{"compound": "ScGa5N6", "space_group": "P3m1, No. 156", "method": "DFT-PBEsol", "mean electron effective mass [electron masses]": 0.20}
{"compound": "Ca3SrNb2O9", "space_group": "P-3m1, No. 164", "method": "MACE-MPA-0 (machine-learned potential)", "highest zone-centre vibration of the computed cell [cm⁻¹]": 853.3}
{"compound": "InAu2Sb", "space_group": "Pm, No. 6", "method": "r2SCAN+D3(BJ)", "density of states within about 0.2 eV of the Fermi level [states/eV per atom]": 0.388, "mean Fermi velocity [10⁵ m/s]": 9.620}
{"compound": "CaY2InC", "space_group": "P4/mmm, No. 123", "method": "DFT-PBEsol", "volume [Å³ per atom]": 23.6}
{"compound": "RbIrF6 (rubidium hexafluoroiridate(V))", "space_group": "R-3m, No. 166", "method": "DFT-HSE06", "largest spin moment on one atom [μB]": 1.126}
{"compound": "Ti4RhIn", "space_group": "P4/mmm, No. 123", "method": "DFT-PBEsol", "lowest optical phonon at the zone centre (negative if imaginary) [cm⁻¹]": 98.44}
{"compound": "Ta2NbWRu2", "space_group": "Cmmm, No. 65", "system": "at 20 gigapascals", "method": "optB86b-vdW", "volume [Å³ per atom]": 15.0}
{"compound": "NbRu3Si2", "space_group": "P4/mmm, No. 123", "method": "optB86b-vdW", "density of states within about 0.4 eV of the Fermi level [states/eV per atom]": 0.573}